Simulation summary

non-crystalline InGaZnO<sub>4</sub>, O atom (bonded to 2 In, 1 Ga and 1 Zn; 2.31 Å from the defect) at interstitial H (charge +1; as a hydroxyl; nearest metals Zn at 2.4 Å, Ga at 2.5 Å, In at 2.8 Å, In at 2.9 Å and Zn at 2.9 Å) by DFT (r2SCAN) (remark: not checked against measurements; a learned potential made the glass; includes a lasting rearrangement of the glass; without the cell's charged background, about 0.2 eV higher per unit of positive charge; with the core hole its sign may differ) -> initial-state chemical shift of the O 1s binding energy from its mean in the defect-free film 0.22 eV, initial-state chemical shift of the O 1s XPS binding energy from the same atom's defect-free value 0.03 eV
amorphous oxide with a metal composition of In:Ga:Zn = 3:1:2, O atom (bonded to 3 In and 1 Zn; 3.80 Å from the defect) at an O vacancy holding one H (charge +1; as H on metal; the missing O was bonded to 2 In, 1 Ga and 1 Zn; nearest metals Zn at 2.0 Å, In at 2.1 Å, Ga at 2.3 Å, In at 2.5 Å and Zn at 3.2 Å) by DFT (r2SCAN) (remark: not checked against measurements; a learned potential made the glass; without the cell's charged background, about 0.2 eV higher per unit of positive charge; with the core hole its sign may differ) -> initial-state chemical shift of the O 1s binding energy from its mean in the defect-free film 0.02 eV, initial-state chemical shift of the O 1s XPS binding energy from the same atom's defect-free value 0.18 eV
amorphous In-Ga-Zn oxide (In:Ga:Zn = 3:1:1), O atom (of a hydroxyl; neighbours Zn at 2.01 Å (which has 4 O), In at 2.13 Å (6 O), In at 2.63 Å (5 O); H at 0.973 Å; 0.97 Å from the defect) at interstitial H (charge -1; as a hydroxyl; nearest metals In at 2.5 Å, Zn at 2.7 Å, In at 2.7 Å, In at 2.8 Å and In at 3.1 Å) by DFT (r2SCAN) (remark: not checked against measurements; a learned potential made the glass; it may ionize in a larger cell; metals trap two of the electrons, and in HSE06 such forms are almost never as stable as charge +1; includes a lasting rearrangement of the glass; without the cell's charged background, about 0.2 eV higher per unit of positive charge; with the core hole its sign may differ) -> initial-state chemical shift of the O 1s binding energy from its mean in the defect-free film 0.26 eV, initial-state chemical shift of the O 1s XPS binding energy from the same atom's defect-free value 0.23 eV
amorphous indium gallium oxide with an atomic In:Ga ratio of 3:1, O atom (bonded to 2 In and 1 Ga; 3.51 Å from the defect) at an O vacancy holding one H (charge -1; as H on metal; the missing O was bonded to 2 In and 1 Ga; nearest metals In at 2.0 Å, In at 2.0 Å, In at 3.4 Å, In at 3.4 Å and In at 3.5 Å) by DFT (r2SCAN) (remark: not checked against measurements; a learned potential made the glass; metals trap two of the electrons, and in HSE06 such forms are almost never as stable as charge +1; without the cell's charged background, about 0.2 eV higher per unit of positive charge; with the core hole its sign may differ) -> initial-state chemical shift of the O 1s binding energy from its mean in the defect-free film -0.09 eV, initial-state chemical shift of the O 1s XPS binding energy from the same atom's defect-free value -0.03 eV
amorphous indium zinc oxide with an atomic In:Zn ratio of 2:1, O atom (bonded to 3 In and 1 Zn; to 3 In without the defect; 3.58 Å from the defect) at an O vacancy (charge +2; the missing O was bonded to 3 In; nearest metals In at 2.2 Å, In at 2.2 Å, In at 2.8 Å, In at 3.3 Å and In at 3.6 Å) by DFT (r2SCAN) (remark: not checked against measurements; a learned potential made the glass; includes a lasting rearrangement of the glass; without the cell's charged background, about 0.2 eV higher per unit of positive charge; with the core hole its sign may differ) -> initial-state chemical shift of the O 1s binding energy from its mean in the defect-free film 0.09 eV, initial-state chemical shift of the O 1s XPS binding energy from the same atom's defect-free value 0.48 eV
amorphous indium gallium oxide with an atomic In:Ga ratio of 1:1, O atom (bonded to 1 In and 2 Ga; 3.35 Å from the defect) at an O vacancy holding two H (charge +2; as one H on metal and a hydroxyl; the missing O was bonded to 2 In and 1 Ga; nearest metals Ga at 1.9 Å, In at 2.3 Å, In at 2.3 Å, Ga at 3.6 Å and In at 3.7 Å) by DFT (r2SCAN) (remark: not checked against measurements; a learned potential made the glass; without the cell's charged background, about 0.2 eV higher per unit of positive charge; with the core hole its sign may differ) -> initial-state chemical shift of the O 1s binding energy from its mean in the defect-free film 0.39 eV, initial-state chemical shift of the O 1s XPS binding energy from the same atom's defect-free value 0.10 eV
amorphous oxide with a metal composition of In:Ga:Zn = 5:1:6, O atom (bonded to 2 In and 2 Zn; 2.77 Å from the defect) at an O vacancy holding one H (charge -1; as H on metal; the missing O was bonded to 2 In and 2 Zn; nearest metals Zn at 1.9 Å, In at 2.1 Å, In at 2.1 Å, Zn at 2.5 Å and In at 3.2 Å) by DFT (r2SCAN) (remark: not checked against measurements; a learned potential made the glass; it may ionize in a larger cell; metals trap two of the electrons, and in HSE06 such forms are almost never as stable as charge +1; without the cell's charged background, about 0.2 eV higher per unit of positive charge; with the core hole its sign may differ) -> initial-state chemical shift of the O 1s binding energy from its mean in the defect-free film 0.28 eV, initial-state chemical shift of the O 1s XPS binding energy from the same atom's defect-free value -0.41 eV
amorphous oxide with a metal composition of In:Ga:Zn = 10:1:1, O atom (bonded to 2 In and 1 Ga; 3.18 Å from the defect) at an O vacancy (charge +2; the missing O was bonded to 3 In; nearest metals In at 2.3 Å, In at 2.5 Å, In at 3.0 Å, In at 3.2 Å and In at 3.5 Å) by DFT (r2SCAN) (remark: not checked against measurements; a learned potential made the glass; without the cell's charged background, about 0.2 eV higher per unit of positive charge; with the core hole its sign may differ) -> initial-state chemical shift of the O 1s binding energy from its mean in the defect-free film 0.17 eV, initial-state chemical shift of the O 1s XPS binding energy from the same atom's defect-free value 0.02 eV
amorphous oxide with a metal composition of In:Ga:Zn = 3:2:1, O atom (bonded to 2 In and 1 Ga; 3.40 Å from the defect) at an O vacancy (charge +2; the missing O was bonded to 2 In and 1 Ga; nearest metals In at 2.0 Å, In at 2.4 Å, Ga at 2.6 Å, Ga at 3.0 Å and Ga at 3.4 Å) by DFT (r2SCAN) (remark: not checked against measurements; a learned potential made the glass; without the cell's charged background, about 0.2 eV higher per unit of positive charge; with the core hole its sign may differ) -> initial-state chemical shift of the O 1s binding energy from its mean in the defect-free film 0.21 eV, initial-state chemical shift of the O 1s XPS binding energy from the same atom's defect-free value 0.02 eV
amorphous oxide with a metal composition of In:Ga:Zn = 1:2:1, O atom (bonded to 1 In and 2 Ga; 3.59 Å from the defect) at an O vacancy (charge +2; the missing O was bonded to 1 In and 2 Ga; nearest metals Ga at 2.0 Å, In at 2.4 Å, Ga at 2.6 Å, Zn at 2.6 Å and In at 3.2 Å) by DFT (r2SCAN) (remark: not checked against measurements; a learned potential made the glass; includes a lasting rearrangement of the glass; without the cell's charged background, about 0.2 eV higher per unit of positive charge; with the core hole its sign may differ) -> initial-state chemical shift of the O 1s binding energy from its mean in the defect-free film 0.51 eV, initial-state chemical shift of the O 1s XPS binding energy from the same atom's defect-free value 0.30 eV
amorphous indium zinc oxide with an atomic In:Zn ratio of 1:3, O atom (bonded to 4 Zn; 2.62 Å from the defect) at interstitial H (charge -1; as H on metal; nearest metals Zn at 1.7 Å, Zn at 1.7 Å, In at 2.6 Å, Zn at 2.8 Å and Zn at 3.0 Å) by DFT (r2SCAN) (remark: not checked against measurements; a learned potential made the glass; usually not the lowest form at this charge; includes a lasting rearrangement of the glass; without the cell's charged background, about 0.2 eV higher per unit of positive charge; with the core hole its sign may differ) -> initial-state chemical shift of the O 1s binding energy from its mean in the defect-free film -0.73 eV, initial-state chemical shift of the O 1s XPS binding energy from the same atom's defect-free value -0.03 eV
amorphous oxide with a metal composition of In:Ga:Zn = 1:1:2, O atom (bonded to 2 In and 2 Zn; 2.94 Å from the defect) at interstitial H (charge -1; as a hydroxyl; nearest metals Zn at 2.3 Å, Zn at 2.5 Å, Zn at 2.6 Å, In at 2.9 Å and Zn at 2.9 Å) by DFT (r2SCAN) (remark: not checked against measurements; a learned potential made the glass; it may ionize in a larger cell; metals trap two of the electrons, and in HSE06 such forms are almost never as stable as charge +1; includes a lasting rearrangement of the glass; without the cell's charged background, about 0.2 eV higher per unit of positive charge; with the core hole its sign may differ) -> initial-state chemical shift of the O 1s binding energy from its mean in the defect-free film 0.41 eV, initial-state chemical shift of the O 1s XPS binding energy from the same atom's defect-free value -0.09 eV
amorphous oxide with a metal composition of In:Ga:Zn = 2:2:1, O atom (bonded to 1 In and 2 Ga; 3.26 Å from the defect) at interstitial H (charge -1; as H on metal; nearest metals In at 1.7 Å, In at 3.1 Å, In at 3.2 Å, Ga at 3.4 Å and Ga at 3.5 Å) by DFT (r2SCAN) (remark: not checked against measurements; a learned potential made the glass; usually not the lowest form at this charge; includes a lasting rearrangement of the glass; without the cell's charged background, about 0.2 eV higher per unit of positive charge; with the core hole its sign may differ) -> initial-state chemical shift of the O 1s binding energy from its mean in the defect-free film 0.15 eV, initial-state chemical shift of the O 1s XPS binding energy from the same atom's defect-free value -0.01 eV
amorphous oxide with a metal composition of In:Ga:Zn = 4:1:1, O atom (bonded to 2 In and 2 Zn; 3.74 Å from the defect) at an O vacancy holding two H (charge 0; as two H on metals; the missing O was bonded to 4 In; nearest metals In at 2.2 Å, In at 2.2 Å, In at 2.2 Å, In at 2.3 Å and In at 3.7 Å) by DFT (r2SCAN) (remark: not checked against measurements; a learned potential made the glass; includes a lasting rearrangement of the glass; with the core hole its sign may differ) -> initial-state chemical shift of the O 1s binding energy from its mean in the defect-free film -0.01 eV, initial-state chemical shift of the O 1s XPS binding energy from the same atom's defect-free value -0.17 eV
amorphous In-Ga-Zn oxide (In:Ga:Zn = 1:1:4), O atom (bonded to 4 Zn; 2.58 Å from the defect) at an O vacancy (charge +2; the missing O was bonded to 1 In and 3 Zn; nearest metals In at 2.0 Å, Zn at 2.4 Å, Zn at 2.4 Å, Zn at 2.5 Å and Zn at 3.1 Å) by DFT (r2SCAN) (remark: not checked against measurements; a learned potential made the glass; without the cell's charged background, about 0.2 eV higher per unit of positive charge; with the core hole its sign may differ) -> initial-state chemical shift of the O 1s binding energy from its mean in the defect-free film 0.08 eV, initial-state chemical shift of the O 1s XPS binding energy from the same atom's defect-free value 0.67 eV
a-Al<sub>2</sub>O<sub>3</sub>/a-InGaZnO<sub>4</sub> stack, model's only O atom bonded to four In in the amorphous InGaZnO4 in a stack by PBEsol on HSE06 geometries (remark: atoms' shifts narrowly missed their lab check; one small model of the interface) -> O 1s initial-state CLS with respect to the average line position in the a-InGaZnO<sub>4</sub> interior 0.03 eV
amorphous oxide with a metal composition of In:Ga:Zn = 1:3:6, O atom (bonded to 1 In, 1 Ga and 2 Zn; 2.81 Å from the defect) at an O vacancy (charge +2; the missing O was bonded to 1 In and 3 Zn; nearest metals Zn at 2.2 Å, In at 2.4 Å, Zn at 2.8 Å, Ga at 3.0 Å and Zn at 3.0 Å) by DFT (r2SCAN) (remark: not checked against measurements; a learned potential made the glass; without the cell's charged background, about 0.2 eV higher per unit of positive charge; with the core hole its sign may differ) -> initial-state chemical shift of the O 1s binding energy from its mean in the defect-free film 0.04 eV, initial-state chemical shift of the O 1s XPS binding energy from the same atom's defect-free value 0.23 eV
amorphous In-Ga oxide (In:Ga = 1:5), O atom (bonded to 1 In and 2 Ga; 3.36 Å from the defect) at interstitial H (charge +1; as a hydroxyl; nearest metals Ga at 2.3 Å, Ga at 2.4 Å, Ga at 2.5 Å, In at 3.1 Å and In at 3.2 Å) by DFT (r2SCAN) (remark: not checked against measurements; a learned potential made the glass; without the cell's charged background, about 0.2 eV higher per unit of positive charge; with the core hole its sign may differ) -> initial-state chemical shift of the O 1s binding energy from its mean in the defect-free film -0.67 eV, initial-state chemical shift of the O 1s XPS binding energy from the same atom's defect-free value 0.19 eV
amorphous In-Zn oxide (In:Zn = 1:1), O atom (bonded to 2 In and 1 Zn; 3.65 Å from the defect) at interstitial H (charge -1; as a hydroxyl; nearest metals In at 2.6 Å, Zn at 2.6 Å, In at 2.6 Å, Zn at 2.7 Å and In at 2.9 Å) by DFT (r2SCAN) (remark: not checked against measurements; a learned potential made the glass; it may ionize in a larger cell; metals trap two of the electrons, and in HSE06 such forms are almost never as stable as charge +1; without the cell's charged background, about 0.2 eV higher per unit of positive charge; with the core hole its sign may differ) -> initial-state chemical shift of the O 1s binding energy from its mean in the defect-free film -0.46 eV, initial-state chemical shift of the O 1s XPS binding energy from the same atom's defect-free value -0.14 eV
amorphous oxide with a metal composition of In:Ga:Zn = 2:3:1, O atom (bonded to 1 In, 1 Ga and 1 Zn; to 1 In, 1 Ga and 2 Zn without the defect; 2.38 Å from the defect) at interstitial H (charge -1; as H on metal; nearest metals Ga at 1.5 Å, Ga at 1.9 Å, Ga at 3.1 Å, Ga at 3.6 Å and In at 3.8 Å) by DFT (r2SCAN) (remark: not checked against measurements; a learned potential made the glass; usually not the lowest form at this charge; includes a lasting rearrangement of the glass; without the cell's charged background, about 0.2 eV higher per unit of positive charge; with the core hole its sign may differ) -> initial-state chemical shift of the O 1s binding energy from its mean in the defect-free film -0.06 eV, initial-state chemical shift of the O 1s XPS binding energy from the same atom's defect-free value -0.10 eV
amorphous oxide with a metal composition of In:Ga:Zn = 2:1:2, O atom (neighbours Ga at 1.90 Å (which has 4 O), Zn at 1.97 Å (4 O), Zn at 2.00 Å (4 O), Zn at 2.13 Å (5 O)), defect-free, quenched sample 3 by DFT (r2SCAN) (remark: not checked against measurements; a learned potential made the glass) -> initial-state chemical shift of the O 1s binding energy from its mean in the defect-free film 0.52 eV
amorphous In-Ga-Zn oxide (In:Ga:Zn = 5:1:3), O atom (bonded to 3 In and 1 Ga; 3.43 Å from the defect) at an O vacancy (charge 0; the missing O was bonded to 2 In, 1 Ga and 1 Zn; nearest metals Ga at 1.7 Å, Zn at 1.7 Å, In at 2.5 Å, In at 3.0 Å and Ga at 3.5 Å) by DFT (r2SCAN) (remark: not checked against measurements; a learned potential made the glass; with the core hole its sign may differ) -> initial-state chemical shift of the O 1s binding energy from its mean in the defect-free film 0.05 eV, initial-state chemical shift of the O 1s XPS binding energy from the same atom's defect-free value -0.36 eV